Calculated properties

orthorhombic Ni2 O1 Se1 [Fmmm]; TM (remark: doubtful: the cell and its end members may not have kept one structure); ΔH_mix relative to NiO (P42/mmc) and NiSe (P42/mmc): 246.2 meV/atom
Ni4Se3O [I-42m]; DFT (r2SCAN) (remark: doubtful: the cell and its end members may not have kept one structure); ΔH_mix relative to NiO (P42/mmc) and NiSe (P42/mmc): 148.2 meV/atom